Simulation summary

Compound, Symmetry, Theory, Remark, Formation enthalpy [eV/atom]
YScHf2O7, C2, optB88-vdW, doubtful: it includes the strain energy of another functional's geometry, -3.78
Ni4Mn8Y, I4/mmm, DFT-PBE, -, -0.04
cubic PbCsCl3, -, DFT (r2SCAN), -, -1.75
PdAs, Cmc21, DFT-PBEsol, -, -0.34